MnAlAs2 [P3m1] | r²SCAN | theoretical band-gap energy 0.00 eV
Sr7PtSn8O24 [P4mm] | r2SCANh | theoretical band-gap energy 2.36 eV
Ba4AsTe2Br [Cmmm] | HSE | theoretical band-gap energy 1.76 eV
orthorhombic strontium tin oxide [Pnma] | DD-r2SCANH with spin-orbit coupling | theoretical band-gap energy 4.73 eV; vs lab value: optical gap = 4.06 eV (perovskite)
K4YBi3S8 [R-3m] | G0W0 with spin-orbit coupling | theoretical band-gap energy 1.99 eV
Bi2Se2S [Pnma] | vdW-DF-cx | theoretical band-gap energy 0.80 eV
AgTaMo2S6 [Cmc21] | r2SCAN+rVV10 | theoretical band-gap energy 0.98 eV
ordered Hf0.5Ti0.5O2 [C2] | HSE | theoretical band-gap energy 3.80 eV; vs lab value: Hf0.5Ti0.5O2 (orthorhombic, Pbcn): optical gap = 3.42 eV (film, annealed, indirect allowed transition, XPS Hf:Ti 0.38:0.62, optical absorption)